Simulation summary

Compound & System & Functional & Remark & Result \\
\hline
Pt(CH3)2(CO)2* → Pt(CH3)2(CO)* + CO* over the Si-terminated (011) facet of PtSi (b < a < c) & - & harmonic transition-state theory on r²SCAN+rVV10//rev-vdW-DF2 & the same calculation in rev-vdW-DF2 missed its lab check on barriers; it probably has a faster way to split & log10(kf/s⁻¹) at 200 °C 8.8; log10(kf/s⁻¹) at 300 °C 9.5; log10(kf/s⁻¹) at 400 °C 10.0; log10 of the reverse rate constant in s⁻¹ at 300 °C, per site at unit coverages 7.3; log10 of the reaction probability per gas-surface collision at 300 °C 0.0 \\
the reaction SiCl2I* → SiClI* + Cl* on Si-terminated Mo3Si(110) & - & harmonic transition-state theory on RPBE//rev-vdW-DF2 & - & log10(kf/s⁻¹) at 200 °C 9.0; log10(kf/s⁻¹) at 300 °C 9.7; log10(kf/s⁻¹) at 400 °C 10.2; log10 of the reverse rate constant in s⁻¹ at 300 °C, per site at unit coverages 10.4 \\
the reaction CH3CH2I* → CH2CH2I* + H* on Ir(111) & - & harmonic transition-state theory on r²SCAN+rVV10//rev-vdW-DF2 & the same calculation in rev-vdW-DF2 missed its lab check on barriers; further bonds break past the saddle & log10(kf/s⁻¹) at 200 °C 11.3; log10(kf/s⁻¹) at 300 °C 11.5; log10(kf/s⁻¹) at 400 °C 11.7; log10 of the reverse rate constant in s⁻¹ at 300 °C, per site at unit coverages 9.5; log10 of the reaction probability per gas-surface collision at 300 °C 0.0 \\
reaction Ru(chd)(CO)3* → Ru(chd)(CO)2* + CO* on Ru(0001) & chd: 1,3-cyclohexadiene & harmonic transition-state theory on RPBE//rev-vdW-DF2 & - & log10(kf/s⁻¹) at 200 °C 11.6; log10(kf/s⁻¹) at 300 °C 11.9; log10(kf/s⁻¹) at 400 °C 12.1; log10 of the reverse rate constant in s⁻¹ at 300 °C, per site at unit coverages 3.6; log10 of the reaction probability per gas-surface collision at 300 °C 0.0 \\